| crystal | symmetry | case | functional | volume per atom [Å3/atom] |
|---|---|---|---|---|
| CdZn2SSe2 | Cm | +1% uniaxial strain along [100] | Stillinger-Weber (force field) | 23 |
| HgSn₄S₅ | R3̄m | - | r2SCAN+SOC | 24 |